Computed values

Task: estimate the r2SCAN on HSE06 geometries result for Ge on Si's site next to Zn on Si's site in diamond cubic Si (space group Fd-3m) (charge 0, spin 1, about Cs symmetry, nucleus: Si with 1 Zn at 2.33 Å and 3 Si at 2.34 Å, 3.98 Å from the atom with the most spin) (remark: the ground state is unsure; rough, as it's sensitive to the k-mesh; the isotropic part lacks core polarization).
Answer: ²⁹Si isotropic hf coupling (Axx + Ayy + Azz)/3 6.09 MHz and A_dip(²⁹Si) (A∥ = A_iso + 2A_dip) 0.72 MHz